- NbPbS₂ (space group P6₃/mmc, hexagonal): r²SCAN shear elastic modulus 27.1 GPa, E 72.6 GPa, Poisson's ratio (μ) 0.34, calculated density 6.85 g/cc, K 75.6 GPa, A^U 8.6